DFT results

Within HSE06 hybrid DFT, Cs3Pb2Br7 (I4/mmm) is found to have a calculated band gap of 2.59 eV.
Cu3VTe4 (P-43m) was studied in HSE06 hybrid DFT, where its calculated band gap equals 1.25 eV.
Ag16Hg8Ge7RuO32 (P1) was studied in HSE06 hybrid DFT, where its calculated band gap equals 0.00 eV.
Al₃₁Bi (Pm-3m) was studied in r2SCAN meta-GGA, where its calculated band gap equals 0.00 eV.
Rb₂In₂B₂P₄O₁₆(OH)₂ (P-1) was studied in HSE06 hybrid DFT, where its calculated band gap equals 6.26 eV.
Within r2SCAN meta-GGA, CuAl5S8 (F-43m) is found to have a calculated band gap of 1.78 eV.
Within HSE06 hybrid DFT, La₃SbO₇ (Cmcm) is found to have a calculated band gap of 4.65 eV.
Within HSE06 hybrid DFT, triclinic WO₃ (P-1) is found to have a calculated band gap of 3.18 eV. In the lab, WO3 (P-1) shows a band gap of 2.6 eV (δ (triclinic), before transition to ε phase near -40 C).